silicon (Si), Zn–S defect pair (Zn_Si–S_Si), minimum-energy configuration at every charge state
functional: HSE
relaxation volume (charge +1, Fermi level at the valence band top): 2.1 Å³
relaxation volume (charge +1, Fermi level at the conduction band bottom): -0.8 Å³
slope of the formation energy with tensile biaxial strain in the (001) plane (charge +1, Fermi level at the valence band top, minimum over orientations): -50 meV/%
slope of the formation energy with tensile biaxial strain in the (001) plane (charge +1, Fermi level at the valence band top, maximum over orientations): 1 meV/%
slope of the formation energy with tensile strain under uniaxial stress along [110] (charge +1, Fermi level at the valence band top, minimum over orientations): -36 meV/%
slope of the formation energy with tensile strain under uniaxial stress along [110] (charge +1, Fermi level at the valence band top, maximum over orientations): 27 meV/%

gallium(III) nitride (GaN), Sn–F defect pair (Sn_Ga–F_N), minimum-energy configuration at every charge state
functional: HSE
remark: the pair may not be bound; not checked against measurements
relaxation volume (charge +3, Fermi level at the valence band top): 15.0 Å³
relaxation volume (charge +3, Fermi level at the conduction band bottom): 33.3 Å³
slope of the formation energy with tensile biaxial strain in the (001) plane (charge +3, Fermi level at the valence band top): -408 meV/%
slope of the formation energy with tensile strain under uniaxial stress along [100] (charge +3, Fermi level at the valence band top): -139 meV/%

α-quartz SiO2 (P3221), Al on Si's site next to B on Si's site, in its lowest form at each charge
functional: DD-r²SCAN
remark: the pair may not be bound; not checked against measurements
relaxation volume (charge -2, Fermi level at the valence band top): -5.1 Å³
relaxation volume (charge -2, Fermi level at the conduction band bottom): -46.5 Å³
slope of the formation energy with tensile biaxial strain in the (001) plane (charge -2, Fermi level at the valence band top): 4 meV/%
slope of the formation energy with tensile strain under uniaxial stress along [100] (charge -2, Fermi level at the valence band top, minimum over orientations): -23 meV/%
slope of the formation energy with tensile strain under uniaxial stress along [100] (charge -2, Fermi level at the valence band top, maximum over orientations): 27 meV/%

HZO (HfZrO₄) (Pc, monoclinic), Sr–Si defect pair (Sr_Hf–Si_Hf), ordered alloy, lowest-energy configuration for each charge state
functional: r²SCAN
remark: not checked against measurements
relaxation volume (charge -2, Fermi level at the valence band top): 11.0 Å³
relaxation volume (charge -2, Fermi level at the conduction band bottom): 6.8 Å³
slope of the formation energy with tensile biaxial strain in the (001) plane (charge -2, Fermi level at the valence band top): -186 meV/%
slope of the formation energy with tensile strain under uniaxial stress along [100] (charge -2, Fermi level at the valence band top): -21 meV/%

gallium(III) arsenide (GaAs), H–Zn defect pair (Hᵢ–Zn_Ga), minimum-energy configuration at every charge state
functional: r²SCAN
relaxation volume (charge 0): 9.6 Å³
slope of the formation energy with tensile biaxial strain in the (001) plane (charge 0): -50 meV/%
slope of the formation energy with tensile strain under uniaxial stress along [110] (charge 0, minimum over orientations): -31 meV/%
slope of the formation energy with tensile strain under uniaxial stress along [110] (charge 0, maximum over orientations): -18 meV/%

α-Al2O3 (R-3c), Ca on Al's site next to Y on Al's site, in its lowest form at each charge
functional: r²SCAN
remark: not checked against measurements
relaxation volume (charge -1, Fermi level at the valence band top): 24.8 Å³
relaxation volume (charge -1, Fermi level at the conduction band bottom): 16.9 Å³
slope of the formation energy with tensile biaxial strain in the (001) plane (charge -1, Fermi level at the valence band top): -904 meV/%
slope of the formation energy with tensile strain under uniaxial stress along [100] (charge -1, Fermi level at the valence band top, minimum over orientations): -336 meV/%
slope of the formation energy with tensile strain under uniaxial stress along [100] (charge -1, Fermi level at the valence band top, maximum over orientations): -303 meV/%

monoclinic zirconium oxide (P2₁/c, monoclinic), Ga–Ga defect pair (Ga_Zr–Ga_Zr), minimum-energy configuration at every charge state
functional: r²SCAN
remark: not checked against measurements
relaxation volume (charge -2, Fermi level at the valence band top): 0.4 Å³
relaxation volume (charge -2, Fermi level at the conduction band bottom): 0.2 Å³
slope of the formation energy with tensile biaxial strain in the (001) plane (charge -2, Fermi level at the valence band top): 150 meV/%
slope of the formation energy with tensile strain under uniaxial stress along [100] (charge -2, Fermi level at the valence band top): -59 meV/%

cubic hafnium mononitride (HfN) (Fm3̄m, cubic), one Cl atom captured by the N monovacancy, Cl adjacent to 6 Hf and 12 N
functional: r²SCAN
remark: rough, from a coarse k-mesh
relaxation volume: 11.1 Å³

hcp Co (P63/mmc), Au on Co's site next to a vacancy of Co, in the lowest form on its migration path
functional: GGA-PBEsol
remark: a rival form or path lies close; the same calculation in RPBE missed its lab check
relaxation volume: 3.4 Å³

aluminum nitride (AlN), Zn–Zn defect pair (Zn_Al–Zn_Al), minimum-energy configuration at every charge state
functional: HSE
remark: the spin is unsure; not checked against measurements
relaxation volume (charge +1, Fermi level at the valence band top): 8.1 Å³
relaxation volume (charge +1, Fermi level at the conduction band bottom): 15.1 Å³
slope of the formation energy with tensile biaxial strain in the (001) plane (charge +1, Fermi level at the valence band top): -128 meV/%
slope of the formation energy with tensile strain under uniaxial stress along [100] (charge +1, Fermi level at the valence band top, minimum over orientations): -73 meV/%
slope of the formation energy with tensile strain under uniaxial stress along [100] (charge +1, Fermi level at the valence band top, maximum over orientations): 9 meV/%

rutile GeO2 (P42/mnm), F on O's site next to Ga on Ge's site, in its lowest form at each charge
functional: DD-r²SCAN
remark: not checked against measurements
relaxation volume (charge 0): 3.5 Å³
slope of the formation energy with tensile biaxial strain in the (001) plane (charge 0): -74 meV/%
slope of the formation energy with tensile strain under uniaxial stress along [100] (charge 0): -19 meV/%

hexagonal lanthanum(III) oxide (P3̄m1, trigonal), Br at an interstitial site (Brᵢ), ground-state configuration along the migration path
functional: GGA-PBEsol
remark: not checked against measurements
relaxation volume (charge -1, Fermi level at the valence band top): 41.9 Å³
relaxation volume (charge -1, Fermi level at the conduction band bottom): 41.6 Å³

monoclinic HfO2 (P21/c), Ba on Hf's site next to Sr on Hf's site, in its lowest form at each charge
functional: HSE
remark: the pair may not be bound; not checked against measurements
relaxation volume (charge -4, Fermi level at the valence band top): 22.0 Å³
relaxation volume (charge -4, Fermi level at the conduction band bottom): 21.8 Å³
slope of the formation energy with tensile biaxial strain in the (001) plane (charge -4, Fermi level at the valence band top): -742 meV/%
slope of the formation energy with tensile strain under uniaxial stress along [100] (charge -4, Fermi level at the valence band top): -228 meV/%

MgO (Fm-3m), Al on Mg's site next to F on O's site, in its lowest form at each charge
functional: r²SCAN
remark: not checked against measurements
relaxation volume (charge 0): 10.1 Å³
slope of the formation energy with tensile biaxial strain in the (001) plane (charge 0, minimum over orientations): -195 meV/%
slope of the formation energy with tensile biaxial strain in the (001) plane (charge 0, maximum over orientations): -47 meV/%
slope of the formation energy with tensile strain under uniaxial stress along [110] (charge 0, minimum over orientations): -114 meV/%
slope of the formation energy with tensile strain under uniaxial stress along [110] (charge 0, maximum over orientations): -19 meV/%

cubic scandium(III) oxide, Zn at an interstitial site (Znᵢ), ground-state configuration along the migration path
functional: r²SCAN
remark: not checked against measurements
relaxation volume (charge +2, Fermi level at the valence band top): 6.9 Å³
relaxation volume (charge +2, Fermi level at the conduction band bottom): 9.6 Å³

monoclinic gallia, Sn–Be defect pair (Sn_Ga–Be_Ga), minimum-energy configuration at every charge state
functional: r²SCAN
remark: not checked against measurements
relaxation volume (charge 0): -1.2 Å³
slope of the formation energy with tensile biaxial strain in the (001) plane (charge 0): 15 meV/%
slope of the formation energy with tensile strain under uniaxial stress along [100] (charge 0): -4 meV/%

4H-silicon carbide, H–S defect pair (Hᵢ–S_C), minimum-energy configuration at every charge state
functional: HSE
remark: not checked against measurements
relaxation volume (charge +1, Fermi level at the valence band top): 12.2 Å³
relaxation volume (charge +1, Fermi level at the conduction band bottom): 12.5 Å³
slope of the formation energy with tensile biaxial strain in the (001) plane (charge +1, Fermi level at the valence band top): -344 meV/%
slope of the formation energy with tensile strain under uniaxial stress along [100] (charge +1, Fermi level at the valence band top, minimum over orientations): -138 meV/%
slope of the formation energy with tensile strain under uniaxial stress along [100] (charge +1, Fermi level at the valence band top, maximum over orientations): -132 meV/%